Computed values

## Ni3CuAl4 (Pmmm)
DFT (PBEsol) results
DOS within ~0.2 eV of EF: 0.336 states/eV per atom

## Ba2Cu2BiSbF2 (P4mm)
vdW-DF-cx results
DOS within ~0.2 eV of EF: 0.364 states/eV per atom

## Si3Ge6C (R3m), uniaxial strain ε = +1% along [0001]
GFN1-xTB (tight binding) results
DOS within ~0.2 eV of EF: 0.113 states/eV per atom

## hexagonal Sb2Te (P-3m1), uniaxial strain ε = -3% along [11-20]
DFT-LDA results
DOS within ~0.2 eV of EF: 0.089 states/eV per atom

## TaAg5 (C2/m)
r2SCAN+rVV10 results
DOS within ~0.2 eV of EF: 0.393 states/eV per atom

## Hf4MnFe3 (P4/mmm)
r2SCAN meta-GGA results
DOS within ~0.2 eV of EF: 0.402 states/eV per atom
spin polarization near EF: -49.86 %
largest atomic spin magnetic moment: 0.832 μ_B

## L12 TiPd3 (Pm-3m)
r2SCAN meta-GGA results
remark: doubtful: the average over energy may be far from the value at the Fermi level itself, and can even change the other way
DOS within ~0.2 eV of EF: 0.511 states/eV per atom
mean magnitude of the group velocity on the Fermi surface: 2.264 10⁵ m/s

## Ta2ZrS2Se4 (P3m1)
DFT-LDA results
DOS within ~0.2 eV of EF: 0.609 states/eV per atom

## Cd2HgTe3 (I4/mmm)
r2SCAN meta-GGA results
DOS within ~0.2 eV of EF: 0.446 states/eV per atom

## Cu2CdSnSeTe3 (Cm), uniaxial strain ε = -3% along [100]
vdW-DF3-opt1 results
DOS within ~0.2 eV of EF: 0.065 states/eV per atom

## Ru3PtNiAl5 (P4mm), applied [001]–[100] shear of +4.5%
HSEsol+SOC results
DOS within ~0.2 eV of EF: 0.230 states/eV per atom

## Pb2TiBiSe6 (R-3), -1% biaxial strain in the (0001) plane
MS1 results
DOS within ~0.2 eV of EF: 0.492 states/eV per atom

## Ca2AgHgAs2 (P-6m2)
DFT-LDA results
DOS within ~0.2 eV of EF: 0.240 states/eV per atom

## WPd2NiGe2 (P-4m2)
rMS-RPBEl results
DOS within ~0.2 eV of EF: 1.006 states/eV per atom

## MnGa2Al6 (P-62m), uniaxial strain ε = +1% along [0001]
mBEEF results
DOS within ~0.2 eV of EF: 0.311 states/eV per atom
strain energy: 0.711 meV/atom
uniaxial stress σ (positive in tension): 0.814 GPa

## Nb2NiBi (P21/m), under biaxial strain of +1% in the (010) plane, other dimensions fixed
v2-sregTM results
DOS within ~0.2 eV of EF: 0.860 states/eV per atom

## Zr6Ge2N (P-31m), +2% biaxial strain in the (11-20) plane, other dimensions held
HISS results
DOS within ~0.2 eV of EF: 0.610 states/eV per atom
strain energy: 13.26 meV/atom
average in-plane stress (tensile positive): 4.977 GPa

## Sn2Si4GeC (Pm), at 6 GPa
WC results
DOS within ~0.2 eV of EF: 0.125 states/eV per atom

## ZnY2Pd3 (P4/mmm), +2% biaxial strain parallel to (001)
DFT-LDA results
remark: doubtful: the k-mesh, or the interpolation on it, may be too coarse
DOS within ~0.2 eV of EF: 0.486 states/eV per atom
strain energy: 7.800 meV/atom
average in-plane stress (tensile positive): 3.237 GPa

## Fe3N2 (R-3c)
MS-PBEl results
DOS within ~0.2 eV of EF: 1.143 states/eV per atom

## Hf4Fe3Ir (P4/mmm)
vdW-DF-cx results
DOS within ~0.2 eV of EF: 0.597 states/eV per atom
largest atomic spin magnetic moment: 0.515 μ_B

## Ti4CuAl (P4/mmm)
LAK results
DOS within ~0.2 eV of EF: 0.755 states/eV per atom

## NiAl2 (C2/m), -0.75% biaxial strain parallel to (100)
rSCAN results
DOS within ~0.2 eV of EF: 0.387 states/eV per atom

## Fe3Ir (P4/mmm), +2.4% biaxial strain parallel to (001)
PBEsol+SOC results
DOS within ~0.2 eV of EF: 0.776 states/eV per atom
largest atomic spin magnetic moment: 2.716 μ_B
maximum on-site orbital magnetic moment (absolute value): 0.102 μ_B